Computed values

CrVO3 [R-3, no. 148] / r2SCAN+U and HSE06 / max. polar LO freq.: 730 cm-1
β-manganese monosulfide / r2SCAN and HSE06 / max. polar LO freq.: 349 cm-1
GeTa2O6 [Cc, no. 9] / r2SCAN / max. polar LO freq.: 944 cm-1
BaP8 [P-1] / r2SCAN / max. polar LO freq.: 473 cm-1
aluminum orthophosphate [C2, no. 5] / r2SCAN / max. polar LO freq.: 1266 cm-1
MgCl2·H2O [Pnma, no. 62] / r2SCAN and r2SCAN+rVV10 / max. polar LO freq.: 3668 cm-1
Se3S2 [Cc, no. 9] / r2SCAN and r2SCAN+rVV10 / max. polar LO freq.: 424 cm-1
natisite-type Na2TiGeO5 / r2SCAN / max. polar LO freq.: 927 cm-1
Na2Ni(SO4)2·4H2O [P21/c, no. 14] / r2SCAN+U and HSE06 / max. polar LO freq.: 3552 cm-1
Ba2CrSnO6 [I4/mmm, no. 139] / r2SCAN+U and PBEsol+U / max. polar LO freq.: 657 cm-1
tetragonal dimagnesium cobalt pentahydride / r2SCAN / max. polar LO freq.: 1971 cm-1
CaAgFeF6 [P42nm] / r2SCAN+U and HSE06 / max. polar LO freq.: 559 cm-1
Na2LiAlP2 [Cmce, no. 64] / r2SCAN / max. polar LO freq.: 469 cm-1
Co2P2O7 [P21/c] / r2SCAN+U and HSE06 / max. polar LO freq.: 1232 cm-1
Y5AgS8 [I-4, no. 82] / r2SCAN / max. polar LO freq.: 332 cm-1
CuC3N3H4Cl [P-1, no. 2] / r2SCAN and r2SCAN+rVV10 / max. polar LO freq.: 3260 cm-1
titanium trisulphide [Cmcm, no. 63] / r2SCAN and r2SCAN+rVV10 / max. polar LO freq.: 565 cm-1
Mg3Ga2S6 [R3, no. 146] / r2SCAN / max. polar LO freq.: 441 cm-1
TmWO4Br [P-1, no. 2] / r2SCAN / max. polar LO freq.: 1005 cm-1
Nd2AlO3N [I4mm, no. 107] / r2SCAN / max. polar LO freq.: 751 cm-1
ordered Mg0.25Zn0.75Se [P-43m, no. 215] / r2SCAN / max. polar LO freq.: 319 cm-1
Sr2Zn3As2O2 [I4/mmm] / r2SCAN / max. polar LO freq.: 491 cm-1
ZnMn2SnO6 [R3] / r2SCAN+U and HSE06 / max. polar LO freq.: 637 cm-1
MnSbSe2Br [Pnma, no. 62] / r2SCAN+rVV10 and PBEsol+U / max. polar LO freq.: 231 cm-1
CaFeTaO5 [C2/c, no. 15] / r2SCAN+U and HSE06 / max. polar LO freq.: 825 cm-1
PtP2O6F2 [P-3, no. 147] / r2SCAN and r2SCAN+rVV10 / max. polar LO freq.: 1187 cm-1
BaGa2Te2S2 [Cccm, no. 66] / r2SCAN and r2SCAN+rVV10 / max. polar LO freq.: 352 cm-1
CaCu2O3 [Pmmn, no. 59] / PBEsol+U / max. polar LO freq.: 647 cm-1
CaCrTi(PO4)3 [R3c] / r2SCAN+U and HSE06 / max. polar LO freq.: 1269 cm-1
Cs3TaS4 [Pnma, no. 62] / r2SCAN and r2SCAN+rVV10 / max. polar LO freq.: 444 cm-1
cesium nickel trichloride [P63/mmc, no. 194] / r2SCAN+U+rVV10 and HSE06 / max. polar LO freq.: 281 cm-1
hexagonal RbMnCl3 [P63/mmc] / r2SCAN+U+rVV10 and HSE06 (remark: has imaginary modes) / max. polar LO freq.: 310 cm-1